Computed values

isolated system of one neutral lithium atom and one neutral molybdenum atom, lowest electronic state found, relative to the separate atoms by scalar-relativistic MP2 (remark: not checked against measurements) -> interaction potential at an internuclear distance of 1.4 Å 6.171 eV, interaction potential at an internuclear distance of 1.5 Å 4.701 eV
isolated system of one neutral scandium atom and one neutral platinum atom, lowest electronic state found, relative to the separate atoms by scalar-relativistic Hartree-Fock (remark: not checked against measurements) -> interaction potential at an internuclear distance of 0.7 Å 691.4 eV, interaction potential at an internuclear distance of 0.8 Å 401.2 eV, interaction potential at an internuclear distance of 0.9 Å 239.6 eV
an isolated pair of neutral He and Tc atoms, lowest electronic state found, relative to the separate atoms by scalar-relativistic r²SCAN (remark: not checked against measurements; r2SCAN's free Tc atom has a configuration that isn't the lowest in CCSD(T)) -> interaction potential at an internuclear distance of 2 Å 0.557 eV, interaction potential at an internuclear distance of 2.2 Å 0.333 eV, interaction potential at an internuclear distance of 2.4 Å 0.206 eV, interaction potential at an internuclear distance of 2.6 Å 0.129 eV
isolated system of one neutral magnesium atom and one neutral lutetium atom, lowest electronic state found, relative to the separate atoms by scalar-relativistic PBE0 (remark: not checked against measurements) -> interaction potential at an internuclear distance of 1.2 Å 48.72 eV, interaction potential at an internuclear distance of 1.3 Å 33.58 eV, interaction potential at an internuclear distance of 1.4 Å 23.35 eV, interaction potential at an internuclear distance of 1.5 Å 16.58 eV, interaction potential at an internuclear distance of 1.6 Å 12.03 eV, interaction potential at an internuclear distance of 1.8 Å 6.644 eV
isolated system of one neutral phosphorus atom and one neutral tellurium atom, lowest electronic state found, relative to the separate atoms by scalar-relativistic ωB97M-V (remark: not checked against measurements) -> interaction potential at an internuclear distance of 0.25 Å 8248.8 eV, interaction potential at an internuclear distance of 0.3 Å 5508.9 eV, interaction potential at an internuclear distance of 0.35 Å 3792.5 eV, interaction potential at an internuclear distance of 0.4 Å 2667.8 eV, interaction potential at an internuclear distance of 0.45 Å 1931.8 eV, interaction potential at an internuclear distance of 0.5 Å 1441.4 eV
isolated system of one neutral gallium atom and one neutral rhodium atom, lowest electronic state found, relative to the separate atoms by scalar-relativistic r²SCAN (remark: not checked against measurements) -> interaction potential at an internuclear distance of 0.7 Å 623.8 eV, interaction potential at an internuclear distance of 0.8 Å 375.0 eV, interaction potential at an internuclear distance of 0.9 Å 233.7 eV, interaction potential at an internuclear distance of 1 Å 147.1 eV, interaction potential at an internuclear distance of 1.1 Å 92.56 eV, interaction potential at an internuclear distance of 1.2 Å 57.44 eV
isolated system of one neutral neon atom and one neutral yttrium atom, lowest electronic state found, relative to the separate atoms by scalar-relativistic LDA (remark: not checked against measurements) -> interaction potential at an internuclear distance of 1.8 Å 2.065 eV, interaction potential at an internuclear distance of 2 Å 0.850 eV, interaction potential at an internuclear distance of 2.2 Å 0.345 eV, interaction potential at an internuclear distance of 2.4 Å 0.141 eV, interaction potential at an internuclear distance of 2.6 Å 0.056 eV, interaction potential at an internuclear distance of 2.8 Å 0.014 eV
an isolated pair of neutral Rb and Xe atoms, lowest electronic state found, relative to the separate atoms by scalar-relativistic LDA (remark: not checked against measurements) -> interaction potential at an internuclear distance of 2.2 Å 5.844 eV, interaction potential at an internuclear distance of 2.4 Å 3.055 eV, interaction potential at an internuclear distance of 2.6 Å 1.548 eV, interaction potential at an internuclear distance of 2.8 Å 0.751 eV, interaction potential at an internuclear distance of 3 Å 0.340 eV, interaction potential at an internuclear distance of 3.25 Å 0.102 eV
isolated system of one neutral titanium atom and one neutral manganese atom, lowest electronic state found, relative to the separate atoms by scalar-relativistic PBE0 (remark: not checked against measurements) -> interaction potential at an internuclear distance of 0.2 Å 10290.1 eV, interaction potential at an internuclear distance of 0.25 Å 6354.4 eV, interaction potential at an internuclear distance of 0.3 Å 4072.0 eV, interaction potential at an internuclear distance of 0.35 Å 2724.0 eV, interaction potential at an internuclear distance of 0.4 Å 1903.9 eV, interaction potential at an internuclear distance of 0.45 Å 1384.7 eV
neutral Rb atom interacting with a second neutral Rb atom in vacuum, lowest electronic state found, relative to the separate atoms by scalar-relativistic r²SCAN (remark: not checked against measurements) -> interaction potential at an internuclear distance of 3.5 Å -0.094 eV
isolated system of one neutral strontium atom and one neutral thallium atom, lowest electronic state found, relative to the separate atoms by scalar-relativistic Hartree-Fock (remark: not checked against measurements; lacks spin-orbit coupling, which matters here) -> interaction potential at an internuclear distance of 1.1 Å 182.6 eV, interaction potential at an internuclear distance of 1.2 Å 122.9 eV, interaction potential at an internuclear distance of 1.3 Å 84.38 eV, interaction potential at an internuclear distance of 1.4 Å 58.95 eV, interaction potential at an internuclear distance of 1.5 Å 41.76 eV, interaction potential at an internuclear distance of 1.6 Å 29.92 eV
isolated system of one neutral silicon atom and one neutral rubidium atom, lowest electronic state found, relative to the separate atoms by scalar-relativistic MP2 (remark: not checked against measurements) -> interaction potential at an internuclear distance of 0.3 Å 3930.3 eV, interaction potential at an internuclear distance of 0.35 Å 2689.8 eV, interaction potential at an internuclear distance of 0.4 Å 1928.1 eV, interaction potential at an internuclear distance of 0.45 Å 1431.4 eV, interaction potential at an internuclear distance of 0.5 Å 1073.3 eV, interaction potential at an internuclear distance of 0.6 Å 605.5 eV
an isolated pair of neutral C and K atoms, lowest electronic state found, relative to the separate atoms by scalar-relativistic PBE0 (remark: not checked against measurements) -> interaction potential at an internuclear distance of 0.1 Å 8557.6 eV, interaction potential at an internuclear distance of 0.125 Å 6023.2 eV, interaction potential at an internuclear distance of 0.15 Å 4463.2 eV, interaction potential at an internuclear distance of 0.2 Å 2681.2 eV, interaction potential at an internuclear distance of 0.25 Å 1713.1 eV, interaction potential at an internuclear distance of 0.3 Å 1140.7 eV
isolated system of one neutral indium atom and one neutral tellurium atom, lowest electronic state found, relative to the separate atoms by scalar-relativistic Hartree-Fock (remark: not checked against measurements) -> interaction potential at an internuclear distance of 2.4 Å -0.899 eV
isolated system of one neutral nickel atom and one neutral niobium atom, lowest electronic state found, relative to the separate atoms by scalar-relativistic Hartree-Fock (remark: not checked against measurements) -> interaction potential at an internuclear distance of 0.25 Å 11605.5 eV, interaction potential at an internuclear distance of 0.3 Å 7469.6 eV, interaction potential at an internuclear distance of 0.35 Å 4999.4 eV, interaction potential at an internuclear distance of 0.4 Å 3486.9 eV, interaction potential at an internuclear distance of 0.45 Å 2482.6 eV, interaction potential at an internuclear distance of 0.5 Å 1813.0 eV
isolated system of one neutral magnesium atom and one neutral phosphorus atom, lowest electronic state found, relative to the separate atoms by scalar-relativistic MP2 (remark: not checked against measurements) -> interaction potential at an internuclear distance of 1.5 Å 9.049 eV, interaction potential at an internuclear distance of 1.6 Å 6.007 eV, interaction potential at an internuclear distance of 1.8 Å 2.184 eV